Computed values

optB88-vdW predicts that the Sb3Te2Se2 (010) surface (C2/m, monoclinic) (10.7 Å slab) (remark: doubtful) has a vacuum work function of 4.5 eV.